First-principles data

| Compound | Case | Theory | Remark | ε(0/-1) − E_VBM, GaN [eV] |
|---|---|---|---|---|
| N vacancy near the interface of SiO2 on the polar faces of GaN | GaN (000-1) N-face against SiO2, interface 2, 3.2 Å into GaN, site bonded to 4 Ga | r2SCAN meta-GGA | one site in one model; a metastable level in HSE06; the same calculation in HSE06 missed its lab check | 2.33 |